Calculated properties

Task: estimate the LC-ωPBE-D3(BJ)/SMD//B3LYP-D4 with no outer waters and a literature proton hydration energy result for the aqueous half-reaction [Ru(C2H7NO)(H2O)4]³⁺ + e⁻ ⇌ [Ru(C2H7NO)(H2O)4]²⁺ (ligand, in any protonation state: ethanolamine) (remark: the same calculation in ωB97M-V/SMD missed its lab check; the method's mean absolute error on like measurements is 0.44 V).
Answer: standard half-cell reduction potential versus SHE 0.61 V

Task: estimate the ωB97M-V/SMD//B3LYP-D4 with no outer waters result for the aqueous half-reaction [Pt(OH)6]²⁻ + 2 H⁺ + 2 e⁻ ⇌ [Pt(OH)4]²⁻ + 2 H2O (remark: this method missed its lab check; the method's mean absolute error on like measurements is 0.49 V).
Answer: standard half-cell reduction potential versus SHE 0.84 V

Task: estimate the PBE0-D3(BJ)/SMD//B3LYP-D4 with 12 explicit outer waters result for the aqueous half-reaction [Au(H2O)4]³⁺ + 2 e⁻ ⇌ [Au(H2O)2]⁺ + 2 H2O (remark: the method's mean absolute error on like measurements is 0.19 V).
Answer: standard half-cell reduction potential versus SHE 1.47 V

Task: estimate the PBE0-D3(BJ)/SMD//B3LYP-D4 with no outer waters and a literature proton hydration energy result for the aqueous half-reaction [Mn(H2O)6]³⁺ + e⁻ ⇌ [Mn(H2O)6]²⁺ (remark: the same calculation in ωB97M-V/SMD missed its lab check; the method's mean absolute error on like measurements is 0.38 V).
Answer: standard half-cell reduction potential versus SHE 2.40 V

Q: What does r2SCAN-D4/SMD//B3LYP-D4 with no outer waters give for the aqueous half-reaction [CrO2F3]⁻ + H2O + 3 H⁺ + 3 e⁻ ⇌ [CrF3(OH)(H2O)2]⁻ (remark: the same calculation in ωB97M-V/SMD missed its lab check; the method's mean absolute error on like measurements is 0.26 V)?
A: The standard half-cell reduction potential versus SHE is 0.96 V.

Task: estimate the PBE0-D3(BJ)/SMD//B3LYP-D4 with 12 explicit outer waters result for the aqueous half-reaction [SnCl3(OH)(H2O)2] + 2 e⁻ ⇌ [SnCl3(OH)]²⁻ + 2 H2O (remark: the method's mean absolute error on like measurements is 0.19 V; a species often fell apart among outer waters).
Answer: standard half-cell reduction potential versus SHE 0.04 V

Q: What does r2SCAN-D4/SMD//B3LYP-D4 with no outer waters and a literature proton hydration energy give for the aqueous half-reaction [Fe(CH3N5)(OH)(H2O)4]²⁺ + e⁻ ⇌ [Fe(CH2N5)(H2O)5]⁺ (ligand, in any protonation state: 5-aminotetrazolate) (remark: the same calculation in ωB97M-V/SMD missed its lab check; the method's mean absolute error on like measurements is 0.26 V)?
A: The standard half-cell reduction potential versus SHE is 0.32 V.

Q: What does ωB97M-V/SMD//B3LYP-D4 with 12 explicit outer waters give for the aqueous half-reaction [RuO4] + H2O + H⁺ + e⁻ ⇌ [RuO3(OH)(H2O)] (remark: the method's mean absolute error on like measurements is 0.19 V; spin-contaminated)?
A: The standard half-cell reduction potential versus SHE is 1.55 V.

Q: What does PBE0-D3(BJ)/SMD//B3LYP-D4 with 12 explicit outer waters give for the aqueous half-reaction [VO2(OH)2]⁻ + H2O + H⁺ + e⁻ ⇌ [VO(OH)3(H2O)]⁻ (remark: the method's mean absolute error on like measurements is 0.19 V)?
A: The standard half-cell reduction potential versus SHE is 0.40 V.

Q: What does PBE0-D3(BJ)/SMD//B3LYP-D4 with 12 explicit outer waters give for the aqueous half-reaction [Co(OH)4(H2O)2]⁻ + H⁺ + e⁻ ⇌ [Co(OH)3(H2O)2]⁻ + H2O (remark: the method's mean absolute error on like measurements is 0.19 V)?
A: The standard half-cell reduction potential versus SHE is 1.62 V.

Q: What does PBE0-D3(BJ)/SMD//B3LYP-D4 with no outer waters and a literature proton hydration energy give for the aqueous half-reaction [MoOF3(H2O)2] + e⁻ ⇌ [MoF3(OH)2(H2O)]⁻ (remark: the same calculation in ωB97M-V/SMD missed its lab check; the method's mean absolute error on like measurements is 0.38 V)?
A: The standard half-cell reduction potential versus SHE is -0.50 V.

Q: What does PBE0-D3(BJ)/SMD//B3LYP-D4 with 12 explicit outer waters give for the aqueous half-reaction [CrF3(H2O)3] + e⁻ ⇌ [CrF3(H2O)2]⁻ + H2O (remark: the method's mean absolute error on like measurements is 0.19 V)?
A: The standard half-cell reduction potential versus SHE is -0.77 V.